Computed values

At the HSE level, tetragonal Sc₃BC₃ (#123) shows a mean atomic volume of 12.3 Å³ per atom.

At the SevenNet-l3i5 (machine-learned potential) level, orthorhombic LiO₈ (#22) shows a mean atomic volume of 9.9 Å³ per atom.